{"formula": "InGaPSb", "sg": "Pmm2", "case": "-2.4% biaxial strain in the (001) plane", "xc": "CHGNet 0.3.0 (machine-learned potential)", "remark": "doubtful: it relaxed to a cell whose proportions differ from the given one's by over 8%", "energy relative to the unstrained structure [meV per atom]": 2.991, "average in-plane normal stress (+ tensile, − compressive) [GPa]": -0.691}
{"formula": "monoclinic NaLiAs2Se4", "sg": "Cm, no. 8", "case": "-1% uniaxial deformation along [010]", "xc": "PET-OMAD-S (machine-learned potential)", "energy relative to the unstrained structure [meV per atom]": 0.625, "σ (uniaxial, tension positive) [GPa]": -0.897}
{"formula": "4H-SiC", "case": "+2.4% (0001) biaxial strain", "xc": "non-SCC DFTB (tight binding)", "energy relative to the unstrained structure [meV per atom]": 17.31, "average in-plane normal stress (+ tensile, − compressive) [GPa]": 9.746}
{"formula": "monoclinic BaBiO3", "sg": "C2/m, no. 12", "case": "+2.4% (010) biaxial strain", "xc": "MACE-MPA-0 (machine-learned potential)", "energy relative to the unstrained structure [meV per atom]": 11.68, "average in-plane normal stress (+ tensile, − compressive) [GPa]": 4.409}
{"formula": "rocksalt CaSe", "case": "+1.5% [110] uniaxial strain, lateral dimensions fixed", "xc": "PET-OMat-S+D3(BJ) (machine-learned potential)", "energy relative to the unstrained structure [meV per atom]": 1.679, "σ (uniaxial, tension positive) [GPa]": 1.380}
{"formula": "orthorhombic Au4In3Sn", "sg": "Pmm2, no. 25", "case": "-1.5% (010) biaxial strain", "xc": "PET-OMat-S (machine-learned potential)", "energy relative to the unstrained structure [meV per atom]": 1.685, "average in-plane normal stress (+ tensile, − compressive) [GPa]": -0.882}
{"formula": "hexagonal ZrMoS4", "sg": "P-6m2, no. 187", "case": "-2.4% (0001) biaxial strain", "xc": "r²SCAN+rVV10", "energy relative to the unstrained structure [meV per atom]": 18.02, "average in-plane normal stress (+ tensile, − compressive) [GPa]": -6.160}
{"formula": "tetragonal ZrTiO4", "sg": "I-4m2, no. 119", "case": "-1% (001) biaxial strain", "xc": "PET-OMat-S (machine-learned potential)", "energy relative to the unstrained structure [meV per atom]": 2.156, "average in-plane normal stress (+ tensile, − compressive) [GPa]": -2.573}
{"formula": "rhombohedral Ge3Si", "sg": "R-3m, no. 166", "case": "+0.5% (0001) biaxial strain", "xc": "r2SCAN", "energy relative to the unstrained structure [meV per atom]": 0.682, "average in-plane normal stress (+ tensile, − compressive) [GPa]": 0.974}
{"formula": "orthorhombic InAlO3", "sg": "Imma, no. 74", "case": "+2% (010) biaxial strain", "xc": "CHGNet 0.3.0+D3(BJ) (machine-learned potential)", "energy relative to the unstrained structure [meV per atom]": 8.723, "average in-plane normal stress (+ tensile, − compressive) [GPa]": 6.848}
{"formula": "WZ InAs", "case": "[1-100]–[11-20] shear strain: +2.25%", "xc": "PET-MAD-S 1.6 (machine-learned potential)", "energy relative to the unstrained structure [meV per atom]": 1.050, "shear component of the stress tensor [GPa]": 0.548}
{"formula": "orthorhombic TaTiRu2Rh2Co2", "sg": "Pmmm, no. 47", "case": "-2.4% (001) biaxial strain", "xc": "PET-OMAD-S (machine-learned potential)", "energy relative to the unstrained structure [meV per atom]": 19.67, "average in-plane normal stress (+ tensile, − compressive) [GPa]": -9.649}
{"formula": "Sc2O2Te", "sg": "I4/mmm", "case": "+2% uniaxial strain along [001], other dimensions held", "xc": "PBE", "energy relative to the unstrained structure [meV per atom]": 2.702, "σ (uniaxial, tension positive) [GPa]": 2.722}
{"formula": "HgZnSe2", "sg": "P3m1", "case": "-1% biaxial strain in the (0001) plane", "xc": "PET-MAD-S 1.6 (machine-learned potential)", "energy relative to the unstrained structure [meV per atom]": 1.510, "average in-plane normal stress (+ tensile, − compressive) [GPa]": -0.936}
{"formula": "MoS2", "case": "two-dimensional crystal, under an in-plane biaxial strain of -2%", "xc": "PBE", "energy relative to the unstrained structure [meV per atom]": 11.63, "average in-plane stress (tensile positive) [N/m]": -2.995}
{"formula": "matlockite-type BaFI", "case": "-0.75% uniaxial deformation along [110]", "xc": "PET-MAD-S 1.6 (machine-learned potential)", "energy relative to the unstrained structure [meV per atom]": 0.182, "σ (uniaxial, tension positive) [GPa]": -0.288}
{"formula": "orthorhombic LaAsTe", "sg": "Pnma, no. 62", "case": "+3.6% biaxial strain in (001), no Poisson relaxation", "xc": "PBE", "energy relative to the unstrained structure [meV per atom]": 29.90, "average in-plane normal stress (+ tensile, − compressive) [GPa]": 4.268}
{"formula": "Ba2TiSnO6", "sg": "P4/mmm", "case": "+1% biaxial strain in the (100) plane", "xc": "PET-OMat-S+D3(BJ) (machine-learned potential)", "energy relative to the unstrained structure [meV per atom]": 2.660, "average in-plane normal stress (+ tensile, − compressive) [GPa]": 3.067}
{"formula": "RbKMg2F6", "sg": "P4/mmm", "case": "-2.4% biaxial strain in the (001) plane", "xc": "PBE", "energy relative to the unstrained structure [meV per atom]": 7.289, "average in-plane normal stress (+ tensile, − compressive) [GPa]": -3.571}
{"formula": "tetragonal Hf3ZrO8", "sg": "P-4m2, no. 115", "case": "+0.5% uniaxial deformation along [100]", "xc": "PBE", "energy relative to the unstrained structure [meV per atom]": 0.162, "σ (uniaxial, tension positive) [GPa]": 1.059}
{"formula": "rhombohedral SnGeTe2", "sg": "R3m, no. 160", "case": "+1% (0001) biaxial strain", "xc": "PET-MAD-S 1.6 (machine-learned potential)", "energy relative to the unstrained structure [meV per atom]": 1.008, "average in-plane normal stress (+ tensile, − compressive) [GPa]": 0.525}
{"formula": "tetragonal Ag4PdNiSn2", "sg": "P-4m2, no. 115", "case": "[001]–[110] shear strain: +4.5%", "xc": "MACE-MPA-0 (machine-learned potential)", "remark": "doubtful: it relaxed to a cell whose proportions differ from the given one's by over 8%", "energy relative to the unstrained structure [meV per atom]": 3.126, "shear component of the stress tensor [GPa]": 1.226}
{"formula": "trigonal SnSi4C5", "sg": "P3m1, no. 156", "case": "+2% [0001] uniaxial strain, lateral dimensions fixed", "xc": "MACE-MPA-0 (machine-learned potential)", "energy relative to the unstrained structure [meV per atom]": 6.127, "σ (uniaxial, tension positive) [GPa]": 8.249}
{"formula": "cubic CaF2", "case": "-1% uniaxial deformation along [001]", "xc": "MACE-MPA-0 (machine-learned potential)", "energy relative to the unstrained structure [meV per atom]": 0.550, "σ (uniaxial, tension positive) [GPa]": -1.255}